Computed values

WC run on Cd₃MgZn₂O₆ (P31m) finished: atomic volume = 14 Å^3/atom
DFT-PBEsol run on CoAl₇ (P2/m), (001) biaxial strain, ε = +3% finished: atomic volume = 15 Å^3/atom